## ZB gallium(III) arsenide, complex formed by tin substituting for gallium and a vacant arsenic site (Sn_Ga–Va_As), charge +1, spin 1/2, about Cs symmetry, nucleus: As with 4 Ga at 2.44 to 2.50 Å, 2.5 Å from the atom with the most spin
HSE06 results
remark: this charge is never the stable one; the isotropic part lacks core polarization; in a test radical the isotropic part was over 25% off the all-electron value
smallest-magnitude principal value of the ⁷⁵As hyperfine tensor: 106 MHz
intermediate-magnitude principal value of the ⁷⁵As hyperfine tensor: 110 MHz
⁷⁵As principal hyperfine coupling constant of largest magnitude: 150 MHz